Simulation summary

| Formula | System | Functional | Wiberg index of the developing Zr···F bond |
|---|---|---|---|
| the second transition state in the aqueous cleavage of the Zr-O bond of Zr(OH)3-OSi(OH)3 (a cluster model of a silicate of Zr) by HF2⁻ | 3 further explicit waters, etchant at 1 mol/L, a path on which the metal first binds the new group; at this point: Zr-F forms | ωB97M-V/SMD//B3LYP-D4 | 0.10 |